α-cristobalite SiO2(101) with 4.9 single silanols per nm², band of the C-C stretch of CH3 bonded to C (the 3rd highest in wavenumber of 3 such; 2 modes per cell) at the reacting site after the step O-H* + Mo(NtBu)2(NMe2)2 → O-Mo(NtBu)2(NMe2)* + HNMe2, 1.6 nm² cell
functional: rev-vdW-DF2
remark: not checked against measurements; the product may have lower forms
infrared band strength per cell for out-of-plane polarisation: 0.4 km/mol

monoclinic hafnium oxide, nitrogen substituting for oxygen next to an interstitial copper atom (N_O–Cu_i), charge +1, spin 1/2, on the O site with 3 Hf at a mean 2.08 Å, about C1 symmetry, nucleus: Cu with 1 N at 1.90 Å, 3 O at 1.94 to 1.95 Å and 2 Hf at 2.52 to 2.54 Å, part of the defect and with the most spin
functional: DD-PBE0 on HSE06 geometries
remark: not checked against measurements
copper-63 quadrupolar coupling constant: -14.7 MHz